Within ωB97M-V//ωB97X-D3(BJ), the gas-phase dissociative ionization e⁻ + Ge(O)Me → GeMe + O⁺ + 2 e⁻ (remark: not checked against measurements) is found to have a minimum energy thermochemically required for the reaction at 0 K of 18.32 eV.
Within RPBE//r²SCAN+rVV10, the etch step *TiCl + HCl(g) → *TiCl-Cl + H (on 1 O) (HCl splitting its H-Cl bond) on Cl-terminated rutile TiO2(110) with terminal and bridging chlorine coverages of 2.6 and 2.6 nm⁻², respectively (1.15 nm² cell) (remark: not checked against measurements; a higher saddle may lie on the way; includes the strain of a crowded layer; sensitive to the slab's thickness; the saddle covers only a later part of the step) is found to have an intrinsic activation energy (relative to the adsorbed reactant) of 0.11 eV, a saddle-point energy relative to the separated reactants of 0.28 eV and an effective barrier, defined as the largest rise from any state to a later state of 0.28 eV.
An O atom (bonded to 1 In and 2 Ga; 3.36 Å from the defect) at an O vacancy (charge 0; the missing O was bonded to 3 In and 1 Ga; nearest metals In at 1.3 Å, Ga at 2.0 Å, In at 2.4 Å, In at 2.5 Å and Zn at 3.1 Å) in In-Ga-Zn oxide (amorphous, 1:2:1 metal atomic ratio) was studied in LAK on r²SCAN geometries (remark: such values missed their lab check; a learned potential made the glass), where its electric quadrupole coupling constant C_Q of the O-17 nucleus equals 4.76 MHz.
Within a collision-limit estimate on r²SCAN-D4//PBE0-D3(BJ) with Lindemann falloff, the gas-phase reaction CH3NC(CH3)NCH2 → CH3CNCH3 + CH2N (remark: not checked against measurements) is found to have an upper-limit log10 k (k in s⁻¹) at 300 °C with 100 Pa of N2 as bath gas of -7.0.
Within r2SCAN, an O atom (bonded to 1 Ga and 2 Zn; 3.37 Å from the defect) at an O vacancy (charge 0; the missing O was bonded to 2 Ga and 2 Zn; nearest metals Ga at 1.4 Å, Ga at 1.6 Å, Zn at 2.3 Å, Zn at 2.8 Å and Zn at 2.9 Å) in amorphous gallium zinc oxide with an atomic Ga:Zn ratio of 1:1 (remark: not checked against measurements; a learned potential made the glass; with the core hole its sign may differ) is found to have an initial-state ΔBE(O 1s) vs. the O mean in the defect-free film of -0.16 eV and an initial-state O 1s core-level shift (CLS) from the same atom's binding energy in the pristine structure of 0.00 eV.
the reaction Rh(MeCp)* → Rh* + (MeCp)* on Rh(211) was studied in optB88-vdW//rev-vdW-DF2 (remark: the same calculation in rev-vdW-DF2 missed its lab check), where its activation energy from the adsorbed reactant equals 0.47 eV.
Within harmonic transition-state theory on rev-vdW-DF2, the reaction cyclo[CH(SiH3)CHCHCHCH]* → (Cp)* + SiH3* on Si-terminated TiSi(210) (axes b < c < a) (remark: this method missed its lab check on barriers) is found to have a log10 k_fwd (s⁻¹) at 200 °C of 9.2, a log10 k_fwd (s⁻¹) at 300 °C of 10.0, a log10 k_fwd (s⁻¹) at 400 °C of 10.5, a log10(k_rev/s⁻¹) at 300 °C, per site at unit coverages of 4.4 and a log10 of the reactive sticking coefficient at 300 °C of 0.0.
Within PBEsol ΔSCF on r²SCAN geometries, an O atom (bonded to 1 Ti at 1.93 Å and 2 Hf at 2.13 to 2.25 Å; 3.1 Å from the defect's centre; 2.1 Å into the monoclinic HfO2(010) from the electrode's outer plane) at O on N's site (in the electrode's outer plane) in a stack of m-HfO2(010) with TiN(001) top and bottom electrodes and 3.7 additional O atoms per nm² (remark: atoms' shifts narrowly missed their lab check; one small model of the interface; the oxide's binding energies are probably too high) is found to have an O 1s CEBE (zero at E_F, scale calibrated to one measured line) of 530.42 eV.
CH3NHC* -> CH2NHC* + H* on δ-Ni2Si(100) with Ni termination, in the b < a < c setting was studied in rev-vdW-DF2 (remark: not checked against measurements), where its reaction energy E_rxn, non-interacting separate adsorbates equals 0.58 eV.
a Si dangling bond (backed by three O) near the interface of SiO2 on the polar faces of 4H-SiC (4.6 Å into the amorphous SiO2 from interface 1, the Si face, (0001), of 4H-SiC against SiO2) was studied in HSE06 (remark: one site in one model), where its M_tot (spin) for charge state -1 equals 0.00 μ_B, its shortest bond length of the Si atom, to O, charge state -1 equals 1.708 angstrom and its intrinsic atomic orbital charge, Si atom, q = -1 equals 0.80 e.
The etch step (*O)3Si(CH3) + HF(g) → (*O)3SiF + CH4(g) (HF replacing CH3) on SiO2(101) surface in the α-cristobalite phase with a silanol number of 4.9 OH/nm² (single silanols) (1.63 nm² cell) was studied in HSE06-D3(BJ)//r²SCAN+rVV10 with a ωB97M-V cluster correction (remark: r2SCAN+rVV10 missed its lab check on barriers), where its energy barrier from the adsorbed reactants to the transition state equals 2.28 eV, its saddle-point energy relative to the separated-reactant asymptote equals 1.69 eV and its reverse activation energy relative to the adsorbed products equals 3.12 eV.
the Si + I system (two neutral atoms in free space) (lowest electronic state found, relative to the separate atoms) was studied in scalar-relativistic LDA (remark: not checked against measurements), where its interaction energy at a separation of 0.6 Å equals 816.8 eV, its interaction energy at a separation of 0.7 Å equals 496.6 eV, its interaction energy at a separation of 0.8 Å equals 306.0 eV, its interaction energy at a separation of 0.9 Å equals 195.7 eV, its interaction energy at a separation of 1 Å equals 130.1 eV and its interaction energy at a separation of 1.1 Å equals 88.75 eV.
aqueous-phase [Ga(SO3)(H2O)5]+ (octahedral, singlet, ligand bound by 1 O; ligand, in any protonation state: sulfite) was studied in B3LYP-D4/C-PCM with 12 explicit outer waters, where its mean length of the bonds between Ga and ligand O equals 1.970 angstrom, its mean gallium–oxygen distance for inner-sphere water ligands equals 2.010 angstrom, its number of hydrogen bonds donated to outer-sphere water molecules equals 8 and its hydrogen-bond number N_HB (donor: outer waters, acceptor: solute) equals 4.
the cleavage of adsorbed SiI3N(C(CH3)(NCH3))(CH3) into surface-bound N,N'-dimethylacetamidinate and SiI3 on the silicon-terminated (011) face of IrSi (axes chosen so that b < a < c) (Me-amd: N,N'-dimethylacetamidinate) was studied in r²SCAN+rVV10//rev-vdW-DF2 (remark: the same calculation in rev-vdW-DF2 missed its lab check; a lower, chelated state may have been missed; the path may rise further; a lower path, on which other bonds change too, may exist; only an estimate, as no saddle converged; further bonds break past the saddle), where its activation energy from the adsorbed reactant equals 0.54 eV.
Within r2SCAN, yttrium in an interstitial position (Y_i) in Si (net spin 0 μB at charge +3 and 1 μB at charge +2) (remark: from an extrapolated curve; such barriers missed their lab check, and real ones can be far lower) is found to have a classical electron capture barrier at charge +3 from the configuration coordinate diagram of 2.18 eV.
An In atom (bonded to 5 O at 2.07 to 2.19 Å) in amorphous indium gallium oxide with an atomic In:Ga ratio of 3:1 (defect-free, quenched sample 3) was studied in LAK on r²SCAN geometries (remark: such values missed their lab check, which had only other elements; a learned potential made the glass), where its ¹¹⁵In quadrupole coupling C_Q (eQV_zz/h) equals 252 MHz.
N on S's site in free-standing monolayer MoS2 (2H) under 2% biaxial compression was studied in r²SCAN+rVV10, where its most stable charge state for E_F at midgap equals -1 e.
a single copper adatom on copper (111) with chromium on a quarter of the top-layer lattice sites was studied in PBEsol (remark: the added element's arrangement is assumed), where its d(ad–Cu), shortest, most stable site equals 2.35 angstrom, its Δz from the clean surface's topmost atom, at the most stable binding site equals 1.62 angstrom, its Bader charge at the preferred adsorption site equals -0.01 e and its magnitude of the adatom's Hirshfeld magnetic moment (spin only) at the lowest-energy site equals 0.05 μ_B.
the Lu + Bi system (two neutral atoms in free space) (lowest electronic state found, head-on collision, by centre-of-mass energy) was studied in scalar-relativistic PBE0 (remark: not checked against measurements; lacks spin-orbit coupling, which matters here), where its distance of closest approach at 1 eV equals 2.150 angstrom, its distance of closest approach at 3 eV equals 2.048 angstrom, its distance of closest approach at 10 eV equals 1.844 angstrom, its distance of closest approach at 30 eV equals 1.592 angstrom and its distance of closest approach at 100 eV equals 1.292 angstrom.
Pb(OH)3 → Pb(OH)2 + OH (gas phase) was studied in r²SCAN-D4//ωB97X-D3(BJ) (remark: not checked against measurements), where its BDE(0 K) equals 1.09 eV.
Within PBEsol, AlN (space group P63mc) (wurtzite structure, in shear on (10-10) along [0001], other stresses relaxed) (remark: past the first instability in r2SCAN) is found to have a true shear stress τ at γ = 28% of 25.6 GPa, a true shear stress τ at γ = 29.3% of 25.8 GPa and a true shear stress τ at γ = 31.5% of 25.4 GPa.
Within r²SCAN-D4//ωB97X-D3(BJ), the gas-phase dissociative electron attachment e⁻ + BMe(OiPr) → B(OiPr) + CH3⁻ (remark: not checked against measurements) is found to have a minimum energy thermochemically required for the reaction at 0 K of 2.68 eV.
the reaction RuCp2* → Ru(cyclo[CCHCHCHCH])(Cp)* + H* on Ru(10-11) was studied in RPBE//rev-vdW-DF2, where its apparent activation barrier, referenced to the gas-phase reactant equals 0.81 eV.
the NiSi(010)/TiN(111)/NiSi(010) sandwich with MnP-type NiSi and 7 atomic planes of Ti-terminated rock-salt TiN (listed from the bottom up, matched at 4:15:4 surface cells, strained by up to 3.7%, each crystal's close-packed rows turned from the last one's by 5° then 5°) was studied in r2SCAN (remark: this method missed its lab check; an idealized interface), where its work of adhesion between the TiN and the upper NiSi equals 4.21 J m⁻².